Computed values

optB86b-vdW on r2SCAN geometries run on cubic platinum dialuminide [Fm-3m], dissolved Mg, rich limits from the elemental reference phases or the onset of spontaneous vacancy formation, neglecting secondary compound phases (remark: the same calculation in r2SCAN missed its lab check) finished: Q (V_Al mechanism, equilibrium, Pt-rich, from the most stable site) = 1.83 eV, equilibrium activation energy Q for diffusion via Al vacancies in the Al-rich limit, measured from its lowest-energy site = 3.16 eV
DD-PBE0 on HSE06 geometries run on monoclinic zirconium oxide, (H_{i}–Mg_{Zr}) defect complex, charge 0, spin 1/2, about C1 symmetry, nucleus: O with 1 Mg at 2.12 Å and 3 Zr at 2.15 to 2.26 Å, 2.61 Å from the atom with the most spin (remark: this charge is never the stable one; the sign means little, as η is near 1) finished: ¹⁷O quadrupole coupling constant = -0.78 MHz
r²SCAN run on substitutional W at the Ni site of the Σ5 (210)[001] symmetric tilt grain boundary in CsCl-type NiAl, solute on the roomiest Ni site, 0.73 nm² of boundary per solute atom (remark: not checked against measurements) finished: energy of the segregated solute minus that of the solute on a substitutional site in bulk NiAl = -0.12 eV
ωB97M-V/SMD//B3LYP-D4 run on Si–Si bond oxidation in Si(SiH3)(OH)2-SiH3 (Si cluster model) by aqueous HO2⁻, multistep oxidation in 1 M etchant with 6 extra explicit solvent waters (remark: this method missed its lab check) finished: ΔG(separated reactants → reactant complex) at 25 °C = -16.6 kJ/mol, Gibbs free energy change at 25 °C from the separated reactants to transition state 1 (Si-O bond-forming step) = 15.4 kJ/mol, relative Gibbs energy of the intermediate adduct (25 °C, separated reactants taken as zero) = -4.5 kJ/mol, Gibbs free energy change from the separate reactants to transition state 2 (Si–O bond formation, Si–Si and O–O bond rupture, H transfer) at 25 °C = 16.8 kJ/mol, free energy of the product complex with respect to the isolated reactants at 25 °C = -559.8 kJ/mol